Q: What does PBE0-D3(BJ)/SMD//B3LYP-D4 give for the aqueous cleavage of the Si-Si bond of SiH-Si under the dimer of a nine-atom cage cut from Si(100) and capped with H (a cluster model of silicon) by HF (3 further explicit waters, etchant at 1 mol/L, direct path with no adduct) (remark: this method missed its lab check; rough, as its top isn't a saddle)?
A: The Gibbs energy barrier at 25 °C (largest rise from the reactants or any minimum reached first) is 121.9 kJ/mol and the log10 of the Eyring rate per bond in s⁻¹ (25 °C, 1 mol/L of etchant) is -8.6.

Task: estimate the LC-ωPBE-D3(BJ)/SMD//B3LYP-D4 result for the aqueous cleavage of the Si-H bond of Si(NH2)3-H (a cluster model of hydrogen-rich nitride or polysilazane) by water (3 further explicit waters, in pure water, associative path) (remark: this method missed its lab check; probably overstates the barrier, as another protonated group would leave first).
Answer: Gibbs energy barrier at 25 °C (largest rise from the reactants or any minimum reached first, even off the path) 92.4 kJ/mol and log10 of the Eyring rate per bond in s⁻¹ (25 °C, in pure water) -3.4

Q: What does ωB97M-V/SMD//B3LYP-D4 give for silicon nitride Si-N hydrolysis (aqueous, H2PO4⁻-assisted, cluster model Si(NH2)3-N(SiH3)2) (with 3 extra explicit water molecules and 1 M etchant, via an associative route) (remark: this method missed its lab check; probably overstates the barrier, as another protonated group would leave first; a lower path may exist; ωB97M-V's Si-N barriers are far below those from measured etch rates)?
A: The Gibbs energy barrier at 25 °C (largest rise from the reactants or any minimum reached first, even off the path) is 123.5 kJ/mol, the log10 of the Eyring rate per bond in s⁻¹ (25 °C, 1 mol/L of etchant) is -8.8 and the log10 of the second-order Eyring rate constant per bond in L mol⁻¹ s⁻¹ (25 °C, dilute limit) is 3.9.

Task: estimate the r2SCAN-D4/SMD//B3LYP-D4 result for the aqueous cleavage of the Si-Si bond of Si(SiH3)2(OH)-SiH3 (a cluster model of silicon) by water (helped by H3PO4) (3 further explicit waters, etchant at 1 mol/L, an alternative to the lowest path found, associative path) (remark: this method missed its lab check; a structure keeps a stray imaginary mode).
Answer: Gibbs energy barrier at 25 °C (largest rise from the reactants or any minimum reached first) 119.9 kJ/mol